{"compound": "gas-phase dissociative electron attachment e⁻ + AsH2Ph → AsHPh⁻ + H", "method": "PBE0-D3(BJ)//ωB97X-D3(BJ)", "remark": "not checked against measurements", "thermodynamic threshold (T = 0 K) [eV]": 1.47}
{"compound": "N dangling bond (backed by three Ga) near the interface of SiO₂ on the polar faces of GaN", "system": "0.9 Å into the GaN from interface 2, the N face, (000-1), of GaN against SiO2, total charge 0, reaction: N• + H2 → N-H + H", "method": "HISS", "remark": "one path at one site in one model; not checked against measurements", "energy change from the isolated neutral dangling bond and gaseous H₂ to the initial state [eV]": 0.01, "relative energy of the final state (zero: separated neutral dangling bond and H₂ gas molecule) [eV]": -0.47, "energy of the separated products relative to the separated reactants [eV]": -0.48}
{"compound": "RP Ba₄Zr₃O₁₀", "system": "stress-free, space group Cmce, the ideal Ruddlesden-Popper cell's axes a ≤ b", "method": "LDA", "remark": "not checked against measurements; its symmetry isn't settled; one mode may be slightly unstable", "mean octahedron–anion–octahedron bond angle [degrees]": 172.9, "maximum deviation of the cell angles from 90° [degrees]": 0.2}
{"compound": "gaseous HfCp(NH2)2", "system": "name: diamido(cyclopentadienyl)hafnium", "method": "ωB97M-V//ωB97X-D3(BJ)", "Hf 5d contribution to the hole orbital after ionisation without geometry relaxation [%]": 63, "Hf 6s contribution to the hole orbital after ionisation without geometry relaxation [%]": 26, "C 2p contribution to the hole orbital after ionisation without geometry relaxation [%]": 5, "weight of the vertical-ionisation hole orbital outside the span of the occupied free-atom shells [%]": 5, "RMS radius of the orbital vacated by vertical ionization [Å]": 1.8}
{"compound": "one Ta atom on free-standing pristine monolayer 1T-PtSe2", "system": "at the transition state for passing through", "method": "r2SCAN+rVV10", "sheet distortion energy (E_dist) [eV]": 5.40}
{"compound": "gallium monoarsenide", "space_group": "F4̄3m, no. 216", "system": "under (001)[100] shear, all other stress components relaxed", "method": "RPBE", "Cauchy shear stress at 1.4% shear strain [GPa]": 0.68, "Cauchy shear stress at 3.5% shear strain [GPa]": 1.70, "Cauchy shear stress at 7% shear strain [GPa]": 3.38, "Cauchy shear stress at 10.5% shear strain [GPa]": 5.00, "Cauchy shear stress at 14% shear strain [GPa]": 6.48, "Cauchy shear stress at 17.5% shear strain [GPa]": 7.74}
{"compound": "elemental silicon", "space_group": "Fd3̄m, no. 227", "system": "Zr_Si at the (111) CTB, charge state 0", "method": "PBEsol on rescaled r2SCAN geometries (VASP)", "remark": "not checked against measurements; a lower structure may be missing", "E_seg at the site nearest the fault plane, negative for binding [eV]": 0.312, "minimum segregation energy among sites near the fault, negative if attractive [eV]": -0.577}
{"compound": "dissociative ionization of gaseous Ag(PH₃) to Ag + PH₃⁺ + 2 e⁻ by electron impact", "method": "r2SCAN-D4//ωB97X-D3(BJ)", "remark": "not checked against measurements", "thermodynamic threshold (T = 0 K) [eV]": 10.00}